Calculated properties

When Cu_i at the threading screw dislocation (b = c) in zinc oxide (ZnO) in P63mc, hexagonal (pure screw, b = [0001] along its own line, minimum-energy core found, single defect in a cell 10.4 Å long along the line) is calculated with HSE06 on r2SCAN geometries (remark: not checked against measurements), the ground-state charge of the core-segregated defect with E_F at the middle of the band gap is 1 e, the stable q (bulk site, E_F − E_V = E_g/2) is 1 e and the charge transition level ε(+2/+1) at the dislocation core, relative to the bulk VBM is 1.18 eV. We ran DD-PBE0 on r2SCAN geometries on Ni_i in amorphous HfAl2O5 (midgap Fermi level) (remark: not checked against measurements; a learned potential made the glass) and found that its energetically favored charge state is 2 e. We ran DFT (r2SCAN) on Ir_i in amorphous HfAl2O5 (midgap Fermi level) (remark: not checked against measurements; a learned potential made the glass) and found that its energetically favored charge state is 1 e. When B_Ga at the Sb core of the 90° Shockley partial dislocation in gallium antimonide (GaSb) in F-43m, cubic (Burgers vector 1/6⟨112⟩, line along ⟨110⟩, glide plane (111), core structure: glide set, with the double-period reconstruction, one defect per 17.3 Å of line) is calculated with HSE06 on r2SCAN geometries (remark: not checked against measurements; an electronic state is unsure), the ground-state charge of the core-segregated defect with E_F at the middle of the band gap is 0.00 e, the stable q (bulk site, E_F − E_V = E_g/2) is 0.00 e and the charge transition level ε(0/-2) at the dislocation core, relative to the bulk VBM is 0.45 eV. When P_Ga substitutional defect at a 90° Shockley partial with Ga core in gallium arsenide (GaAs) in F-43m, cubic (Burgers vector 1/6⟨112⟩, line along ⟨110⟩, glide plane (111), core structure: glide set, with the double-period reconstruction, one defect per 16.0 Å of line) is calculated with HSE06 on r2SCAN geometries (remark: not checked against measurements), the ground-state charge of the core-segregated defect with E_F at the middle of the band gap is 2 e, the stable q (bulk site, E_F − E_V = E_g/2) is 2 e, the ε(+2/+1) − E_VBM in the bulk is 0.74 eV and the ε(+1/0) − E_VBM in the bulk is 0.89 eV. We ran r2SCAN+rVV10 on r2SCAN geometries on an extra Zr atom in amorphous HfO2 (Fermi level at mid-gap) (remark: not checked against measurements; a learned potential made the glass) and found that its energetically favored charge state is 4 e. We ran PBEsol on r2SCAN geometries on Ru_i in amorphous SrTiO3 (midgap Fermi level) (remark: not checked against measurements; a learned potential made the glass) and found that its energetically favored charge state is 1 e. We ran HSE06 on r2SCAN geometries on chromium replacing silicon at the carbon core of the Lomer edge dislocation in silicon carbide (SiC) in F-43m, cubic (Burgers vector 1/2⟨110⟩, line along ⟨110⟩, glide plane (001), core structure: 5/7 ring, one defect per 12.3 Å of line) (remark: not checked against measurements; the crystal between the cell's cores is strongly sheared) and found that its ground-state charge of the core-segregated defect with E_F at the middle of the band gap is 0.00 e, its stable q (bulk site, E_F − E_V = E_g/2) is 0.00 e, its charge transition level ε(0/-1) at the dislocation core, relative to the bulk VBM is 1.36 eV and its ε(+1/0) − E_VBM in the bulk is 0.12 eV. When In_i in amorphous Zn2SiO4 (midgap Fermi level) is calculated with DFT (r2SCAN) (remark: not checked against measurements; a learned potential made the glass), the energetically favored charge state is 3 e. When gallium interstitial at the 30° Shockley partial in silicon (Si) in Fd-3m, cubic (Burgers vector 1/6⟨112⟩, line along ⟨110⟩, glide plane (111), core structure: glide set, with its core atoms paired along the line, one defect per 15.4 Å of line) is calculated with HSE06 on r2SCAN geometries (remark: not checked against measurements), the ground-state charge of the core-segregated defect with E_F at the middle of the band gap is 1 e, the stable q (bulk site, E_F − E_V = E_g/2) is 1 e and the charge transition level ε(+1/0) at the dislocation core, relative to the bulk VBM is 0.95 eV. When an extra Co atom in amorphous SiO2 with one OH group to six Si (Fermi level at mid-gap) is calculated with DD-PBE0 on r2SCAN geometries (remark: not checked against measurements; the glass is a bond-switching model), the energetically favored charge state is 2 e. We ran r2SCAN+rVV10 on r2SCAN geometries on Mo_i in amorphous Na2Si2O5 (midgap Fermi level) (remark: not checked against measurements; a learned potential made the glass; a higher charge may be more stable) and found that its energetically favored charge state is 2 e.